Simulation summary

PBE+D3(BJ) run on (0 1 0) CuAgS₂ surface (P2₁/c, #14), 4.8 Å slab finished: mean density of states in a window of roughly ±0.2 eV centred on E_F = 0.712 states/eV per atom
r²SCAN run on (10-10) PtSeTe surface (P-3m1, #164), 13.6 Å slab finished: mean density of states in a window of roughly ±0.2 eV centred on E_F = 0.322 states/eV per atom
PBE run on WP2 (C2/m) finished: mean density of states in a window of roughly ±0.2 eV centred on E_F = 0.300 states/eV per atom
LDA run on (1 1 0) Al₂NiMn surface (P4/mmm, #123), 9.9 Å slab finished: mean density of states in a window of roughly ±0.2 eV centred on E_F = 0.576 states/eV per atom, degree of spin polarisation around E_F = -21.53 %, highest spin moment of any atom = 2.717 μ_B
LDA run on (0 1 0) Mo₂WTa surface (Cmm2, #35), 9.1 Å slab finished: mean density of states in a window of roughly ±0.2 eV centred on E_F = 0.813 states/eV per atom
r²SCAN run on (0 0 1) Ta₃Ge₅Si surface (C2, #5), 6.8 Å slab finished: mean density of states in a window of roughly ±0.2 eV centred on E_F = 0.585 states/eV per atom
PBE run on MoRu (P-6m2), (11-20) surface, 5.5 Å film finished: mean density of states in a window of roughly ±0.2 eV centred on E_F = 1.184 states/eV per atom
LDA run on (1 1 0) CsCl-type AgSc surface, 7.3 Å slab finished: mean density of states in a window of roughly ±0.2 eV centred on E_F = 1.256 states/eV per atom